Compound, Space group, Functional, Longitudinal sound velocity v_l (polycrystalline) [km/s], Transverse elastic wave velocity in the polycrystal [km/s], Elastic Debye temperature θ_D [K]
Cs2H4AsP, Imm2, LDA, 2.962, 1.740, 211.4